DFT results

formula & space group & functional & remark & formation energy per atom [eV per atom] \\
\hline
tetragonal GaAg$_2$Ca$_3$ & P4/mmm, #123 & PBEsol & - & -0.35 \\
orthorhombic NiPd$_3$Co$_4$ & Immm, #71 & MACE-MPA-0 (machine-learned potential) & - & 0.05 \\
tetragonal In$_3$CuSb$_2$Te$_2$ & P$\bar{4}$m2, #115 & HSE06 & doubtful: it includes the strain energy of another functional's geometry & -0.32 \\
orthorhombic TaTiGe$_2$Si$_2$ & F222, #22 & optB88-vdW & - & -0.25 \\
CoPtAg2Al4 & P4mm & LDA & doubtful: it includes the strain energy of another functional's geometry & -0.44 \\
monoclinic BiAu$_5$ & P2/m, #10 & LDA & - & 0.06 \\
CaHgGe & Pnma & vdW-DF-C09 & doubtful: it includes the strain energy of another functional's geometry & -0.68 \\
ScRuC2 & P4/nmm & WC & - & -0.14 \\